Computed values

Compound, Space group, Case, Method, Result
Hf2SnSe6, -, sheet, r2SCAN, calculated occupied-unoccupied gap 0.530 eV
alpha-copper(II) orthovanadate, No. 2, "C_O center (site 2 of 4), 1 out of 16", B3LYP, calculated occupied-unoccupied gap 1.776 eV; net magnetic moment of the simulation cell (spin only) 4 Bohr magnetons; largest local magnetic moment (spin contribution) 0.737 Bohr magnetons